First-principles data

LAK ΔSCF on r2SCAN geometries gives the nearest metal to an H on metal at an O vacancy holding one H (charge +1) in In-Ga-O in the amorphous phase (In:Ga at. ratio 1:1) (remark: not checked against measurements; a learned potential made the glass; some sites include a lasting rearrangement of the glass) a Ga 2p XPS BE shift variability between sites where the probed atom is Ga (1 SD, n = 17) of 0.29 eV.